DFT results

Ga2NAs (Cm), neutral As vacancy (site 1 of 4), 32-atom cell / r²SCAN+D3(BJ)-ATM (remark: doubtful) / near-Fermi-level density of states (DOS, window half-width ≈ 0.4 eV) 0.109 states/eV per atom
SnSi3C2Ge2 (Pmm2), under +3% of biaxial strain in the (001) plane (on the ordered crystal's own axes) / LDA / near-Fermi-level density of states (DOS, window half-width ≈ 0.4 eV) 0.243 states/eV per atom
β-ZrSi (Cmcm), neutral interstitial hydrogen (H_i), 24-atom cell / revPBE (remark: doubtful: the average over energy may be far from the value at the Fermi level itself, and can even change the other way) / near-Fermi-level density of states (DOS, window half-width ≈ 0.4 eV) 0.339 states/eV per atom
NiCoFe (P3m1), neutral iron monovacancy (V_Fe), 27-atom cell / PBE / near-Fermi-level density of states (DOS, window half-width ≈ 0.4 eV) 1.192 states/eV per atom / spin polarisation in the vicinity of the Fermi level -60.75 % / total magnetization of the cell 41.55 μB / largest atomic spin magnetic moment 2.613 μB